Ga$_2$Zn$_2$Li$_2$AsP$_3$ (P-4m2); HSE06; E$_{form}$ -0.54 eV per atom
CuNi$_2$Ra$_2$ (P-3m1); r2SCAN; volume 29.5 Å³ per atom
Ag$_2$PdLi$_2$ (I4/mmm); rev-vdW-DF2; E$_{form}$ -0.26 eV per atom
ZnMgO$_2$ (P-4m2); r2SCAN; magnetic moment 0.00 μB/atom
VTa$_2$B$_3$O$_{12}$ (I4$_1$/amd); r2SCAN; K$_0$ 286 GPa
Na$_3$P (Fm-3m); r2SCANh; E$_{form}$ -0.42 eV per atom; vs measured: Na3P (Na3As type, P63/mmc): formation enthalpy -32 kcal/mol
GeNbSbO6 (P3); r2SCAN+rVV10; ρ$_{calc}$ 5.46 g/cm^3; E$_{compound}$ − E$_{competing}$ phases 135 meV/atom; energy of cohesion 5.48 eV per atom
Bi$_2$TlSbTe$_2$I$_6$ (C2), (010) face; r2SCAN+rVV10; surface energy 0.22 J/m2